Simulation summary

PET-OMAD-S (machine-learned potential) gives TiRuNiSi2 [I-4m2] (remark: without LO-TO splitting) a highest zone-center phonon of 557 cm-1. PW91 predicts that zinc-blende indium phosphide [F-43m] (at 6 GPa) has a hole mass (harmonic mean over directions) of 0.164 m_e. Measurements on InP (F-43m) at ambient pressure find a hole mass of 0.56 m_e (300 K).